DFT results

Crystal & Functional & Remark & Result \\
\hline
amorphous Si0.9B0.1O0.43N1.01 on 4H-SiC & r²SCAN & a learned potential made the glass & ρ (insulator) 2.584 g/cm³; optical permittivity of the dielectric 3.271 \\
junction between InAs and AlGaSb (Al content 50%) on GaSb(001) & HSE06 + spin-orbit coupling & - & conduction band offset of Al0.5Ga0.5Sb with respect to InAs 1.295 eV; valence band offset of InAs with respect to Al0.5Ga0.5Sb -0.373 eV; calculated bandgap of InAs 0.263 eV; calculated bandgap of Al0.5Ga0.5Sb 1.184 eV \\
crystalline Nb3ScC4 gate electrode on amorphous HfO2 & r2SCAN with HSE06 band edges & a learned potential made the glass; doubtful & Schottky barrier to the valence band 3.598 eV \\
1L-MoSSe (S side down) in contact with VS2 & r2SCAN+rVV10 & - & rigid work of separation 0.343 J/m²; sheet-to-surface distance 3.132 Å; contact work function 5.686 eV; vacuum level with the sheet relative to that without it -0.881 eV \\
R-3m YOF(0001) on P21/m ZrS3(001) & r2SCAN+rVV10 with HSE06 band edges & - & valence band offset of YOF with respect to ZrS3 -0.98 eV; conduction band offset of YOF with respect to ZrS3 3.72 eV \\
P-62m Pd2Ge(10-11) on P-4m2 HgCdTe2(001) [zincblende (100)] & r2SCAN+rVV10 & this method failed a lab check: work of separation & work per unit area to separate the interface into two free surfaces 1.21 J/m² \\
cubic YIr2 (100)/cubic Si (100) interface & r2SCAN+rVV10 & this method failed a lab check: work of separation & work per unit area to separate the interface into two free surfaces 4.53 J/m² \\
crystalline Hf3Nb gate electrode on amorphous ZrO2, with 4.5 interfacial O atoms per nm² & r2SCAN with HSE06 band edges & a learned potential made the glass; doubtful & Schottky barrier to the valence band 4.381 eV \\